BaAg2O2 (I41/amd) by DFT (LDA) (remark: doubtful: it includes the strain energy of another functional's geometry) => ΔE$_{f}$ -1.4 eV per atom